{"formula": "α-cristobalite SiO2(101) slab with single (Q3) silanols at a coverage of 4.9 nm⁻²", "case": "Br atom (in Br2Sb; bonded to Sb; one of 2 alike) of the adsorbed product of the step O-H* + SbBr3 → O-SbBr2* + HBr, coverage 0.61 per nm²", "xc": "PBEsol ΔSCF on r²SCAN+rVV10 geometries", "remark": "not checked against measurements; the product may have lower forms; less sure, as electrons probably drifted into a level that the hole pulls down", "Br 3d5/2 core-electron binding energy shift (ΔCEBE) relative to Br bound to Sb in an isolated SbBr3 molecule [eV]": -0.96}
{"formula": "hydroxylated monoclinic ZrO2 (-111) facet with 4.5 μ-OH groups per nm²", "case": "Br atom (in Br3Zr; bonded to Zr, and to Zr of the surface; accepting an H bond from O) of the adsorbed product of the step O-H* + ZrBr4 → O-ZrBr3* + HBr, coverage 0.75 per nm²", "xc": "PBEsol ΔSCF on r²SCAN+rVV10 geometries", "remark": "not checked against measurements; the product may have lower forms", "Br 3d5/2 core-electron binding energy shift (ΔCEBE) relative to Br bound to Zr in an isolated ZrBr4 molecule [eV]": -2.45}
{"formula": "fluorinated hexagonal (wurtzite) ZnO(10-10) with a surface F density of 11.9 nm⁻²", "case": "Br atom (bonded to 2 Zn of the surface; accepting an H bond from O) of reacted HBr (split into Br (on Zn) and H (on O)), coverage 0.75 per nm²", "xc": "r²SCAN ΔSCF on r²SCAN+rVV10 geometries", "remark": "not checked against measurements; the surface is metastable, as it has a lower form; other products may be lower", "Br 3d5/2 core-electron binding energy shift (ΔCEBE) relative to Br bound to H in an isolated HBr molecule [eV]": -1.96, "Br 3d5/2 BE shift, initial-state part (reference: Br bonded to H in gas-phase HBr) [eV]": 0.38, "Br 3d5/2 BE shift due to final-state effects, referenced to Br bound to H in HBr vapor [eV]": -2.34}
{"formula": "bare α-Al2O3(0001)", "case": "Br atom (bonded to Ti, and to Al of the surface; Br-Ti 2.63 Å, Br-surface Al 2.41 Å) of intact adsorbed TiBr4, coverage 0.73 per nm²", "xc": "r²SCAN ΔSCF on r²SCAN+rVV10 geometries", "remark": "not checked against measurements; partly dissociated, with a bond stretched by over 18%", "Br 3d5/2 core-electron binding energy shift (ΔCEBE) relative to Br bound to Ti in an isolated TiBr4 molecule [eV]": -1.13, "Br 3d5/2 BE shift, initial-state part (reference: Br bonded to Ti in gas-phase TiBr4) [eV]": -0.39, "Br 3d5/2 BE shift due to final-state effects, referenced to Br bound to Ti in TiBr4 vapor [eV]": -0.74}
{"formula": "bare (0001)-oriented cobalt surface", "case": "Br atom (in BrSi; bonded to Si) of reacted SiBr4 (split into BrSi (on Co) and 3 × Br (on Co)), coverage 1.19 per nm²", "xc": "PBEsol ΔSCF on r²SCAN+rVV10 geometries", "remark": "not checked against measurements; other products may be lower", "Br 3d5/2 BE shift (after adding the work function of the surface without adsorbates, reference: Br attached to Si in SiBr4 vapor) [eV]": -2.06}
{"formula": "bare (111)-oriented copper surface", "case": "Br atom (bonded to 3 Cu of the surface) of reacted SiH2Br2 (split into BrH2Si (on Cu) and Br (on Cu)), coverage 1.14 per nm²", "xc": "RPBE ΔSCF on r²SCAN+rVV10 geometries", "remark": "not checked against measurements; other products may be lower", "Br 3d5/2 BE shift (after adding the work function of the surface without adsorbates, reference: Br attached to Si in SiH2Br2 vapor) [eV]": -2.97}
{"formula": "(0001) face of ruthenium with 25% of its hcp hollows filled by oxygen in a 2×2 superstructure", "case": "Br atom (bonded to Ti, and to 2 Ru of the surface; Br-Ti 2.61 Å, Br-surface Ru 2.60 to 2.75 Å) of intact adsorbed TiBr4, coverage 0.99 per nm²", "xc": "PBEsol ΔSCF on r²SCAN+rVV10 geometries", "remark": "not checked against measurements; partly dissociated, with a bond stretched by over 18%; at best metastable, as a reacted form is lower; a bond of the surface opens", "Br 3d5/2 BE shift (after adding the work function of the surface without adsorbates, reference: Br attached to Ti in TiBr4 vapor) [eV]": -1.27}
{"formula": "unfunctionalized (0001) face of hexagonal La2O3", "case": "Br atom (bonded to 2 La of the surface; accepting an H bond from O) of reacted HBr (split into Br (on La) and H (on O)), coverage 0.83 per nm²", "xc": "HSE06 ΔSCF on r²SCAN+rVV10 geometries", "remark": "not checked against measurements; other products may be lower; a little less sure, as it converged slowly", "Br 3d5/2 core-electron binding energy shift (ΔCEBE) relative to Br bound to H in an isolated HBr molecule [eV]": -4.46}